Task: estimate the GGA-PBEsol result for the band of the bend of GeH bonded to Ge and two Si (4 modes per cell) at the reacting site after the step Cl* + H* → HCl(g) (with one atom from each of two neighbouring top atoms that aren't dimerised (GeH-Cl and GeH-H); each site atom also has an outer H) on otherwise H-passivated Si(001)-(2×1) surface (cell area 2.4 nm²) (remark: not checked against measurements; the product may have lower forms; rough, from few k-points).
Answer: sum of the two in-plane components of the infrared intensity per cell 1300 km/mol

Task: estimate the r²SCAN+rVV10 result for the band of the O-H stretch of weakly hydrogen-bonded OH bonded to Si (the higher in wavenumber of 2 such; 4 modes per cell) at the reacting site after the step O-H* + MoOCl4 → O-MoOCl3* + HCl on α-cristobalite SiO2(101) with a single-silanol density of 4.9 nm⁻² (cell area 1.6 nm²) (remark: not checked against measurements; the product may have lower forms).
Answer: infrared intensity per cell for polarization perpendicular to the surface 130 km/mol